First-principles data

formula	symmetry	method	remark	enthalpy of formation [eV per atom]
Sn4HfS4Se6	P3m1, #156	SCAN	doubtful: it includes the strain energy of another functional's geometry	-0.63
Ta4CuIrAl4	Amm2	mBEEF	doubtful: it includes the strain energy of another functional's geometry	-0.35
Al5P2Sb3	C2, #5	DFT-PBEsol	-	-0.27
NbCu	P4/mmm, #123	PET-MAD-S 1.6 (machine-learned potential)	-	0.08